Q: What does RPBE//rev-vdW-DF2 give for the reaction Ru(C6H6)(chd)* → Ru(cyclo[CH2CHCHCHCHCH])(C6H6)* + H* on Ru(0001) precovered with 5.0 O per nm² (1.59 nm² cell, chd: 1,3-cyclohexadiene)?
A: The ETS(covered) − ETS(clean), both relative to the gas phase is 0.44 eV.

Task: estimate the optB88-vdW//rev-vdW-DF2 result for the surface reaction MoO₂F₂_ads → MoOF₂_ads + O_ads on Mo(110) with 10.7 × 10¹⁴ cm⁻² of preadsorbed H (1.12 nm² surface supercell) (remark: the same calculation in rev-vdW-DF2 missed its lab check on clean surfaces' barriers; the clean surface was searched harder than the layer; only an estimate, as no saddle converged).
Answer: ETS(covered) − ETS(clean), both relative to the gas phase 0.72 eV